Computed values

compound, space group, case, theory, remark, result
monoclinic ZrO2, P21/c, "Cl on O's site next to Mg on Zr's site, charge -2, spin 1/2, on the O site with 3 Zr at a mean 2.09 Å, about C1 symmetry, nucleus: Zr with 7 O at 2.04 to 2.30 Å, 5.63 Å from the atom with the most spin", HSE06, "hardly checked against measurements for such a metal; the orbital term is left out, and may be large; the isotropic part lacks core polarization", "b(⁹¹Zr) (axial hf coupling, A∥ = a + 2b) 0.38 MHz"
Al2O3/Al0.25Ga0.75N(0001) with N_O near the interface, -, "2.8 Å into the amorphous Al2O3 from interface 1, the Ga face, (0001), of Al0.25Ga0.75N against Al2O3, at a site bonded to 4 Al", HSE06, one site in one model; the glass itself may hold the carrier; this method missed its lab check, (+3/+2) charge transition level above the VBM of Al0.25Ga0.75N 0.65 eV; E_CBM(Al0.25Ga0.75N) − ε(+3/+2) 3.07 eV; Fermi level above the amorphous Al2O3 VBM at which charge states +3 and +2 have equal formation energy 1.09 eV; (+3/+2) charge transition level below the CBM of amorphous Al2O3 4.35 eV